Simulation summary

derived from AMSET without the carriers' screening of phonons (r²SCAN's bands fitted to HSE06's, with spin-orbit coupling), and from the phonons' Boltzmann equation (r²SCAN) run on Cd3Te2S [P3m1] finished: dimensionless figure of merit at 600 K, optimised over electron concentration, with the phonon thermal conductivity scaled from 300 K = 0.128
Ziman's formula (on r²SCAN's electron-phonon coupling, with PBEsol's spin-orbit correction) run on Pd5CdSb [P4/mmm] finished: phonon-limited TCR at room temperature (r2SCAN, including any SOC correction) = 0.349 % per K
r²SCAN+rVV10 run on CdGaSbS [Pmn21], temperature: 300 finished: lattice thermal conductivity along [001] at room temperature obtained by solving the BTE with r2SCAN force constants = 8.83 W/(m K)
r²SCAN+U run on TlGdW2O8 [C2/c] finished: bulk modulus B_0 = 104 GPa
r²SCAN+U run on La4MgMo2O12 [P-1] (remark: without scattering by spins) finished: κ_ph,a (300 K, r2SCAN+U BTE) = 2.54 W/(m K), b-axis κ_L at room temperature from the phonon BTE with r2SCAN+U = 1.94 W/(m K), phonon thermal conductivity in the c direction at room temperature from the BTE with r2SCAN+U force constants = 2.61 W/(m K), maximum directional κ_L at room temperature from the r2SCAN+U phonon Boltzmann transport equation = 2.65 W/(m K), average lattice thermal conductivity of the isotopically pure crystal at room temperature (BTE, r2SCAN+U) = 2.37 W/(m K)
r²SCAN+rVV10 run on (0001)-oriented Th2Zn2Te surface [R-3m] finished: work function Φ = 4.3 eV
DD-RSH-CAM with spin-orbit coupling run on Rb2InTe2 [P21/c] finished: theoretical DD-RSH-CAM minimum direct gap minus fundamental gap = 0.45 eV
r²SCAN run on spinel cadmium gallate [Fd-3m] finished: atomic volume = 11 Å^3/atom